DFT results

We ran r2SCAN+U on Zn2MnTeO6 [C2/c] and found that its m_e* (DOS) is 0.31 m_e, its conduction band effective density of states N_c at 300 K is 4.3e+18 cm^-3, its E(next same-spin CB) − E(lowest CB) is 2.20 eV, its hole effective mass is 3.3 m_e, its effective hole mass for density of states calculations is 3.7 m_e and its valence-band effective DOS at 300 K is 1.8e+20 cm^-3.
When monoclinic Sr2RuN3 [No. 15] is calculated with r2SCAN meta-GGA, the average Bader charge of Sr is 1.47 e, the average Bader charge of Ru is 1.20 e and the average Bader charge of N is -1.38 e.
When monoclinic ordered Zr2In0.5Al0.5 [No. 12] is calculated with r2SCAN meta-GGA, the minimum Zr–Al interatomic distance is 3.00 Å and the minimum Zr–In interatomic distance is 3.08 Å.
When monoclinic Cs2KYCl6 [No. 14] is calculated with r2SCAN+rVV10, the E(VB) − E(VB−1) is 0.00 eV.